Task: estimate the rev-vdW-DF2 result for Co(CO)(NO) on Co(0001) (remark: a ligand is bound by another atom than usual).
Answer: shortest adsorbate-surface Co-Co bond length 2.41 Å, d_min(C–Co), adsorbate C to surface Co 1.89 Å, d_min(N–Co), adsorbate N to surface Co 1.83 Å, length of the longest Co-O bond within the adsorbed species 1.95 Å, d_C–O of the adsorbed species 1.26 Å and d_N–O of the adsorbed species 1.32 Å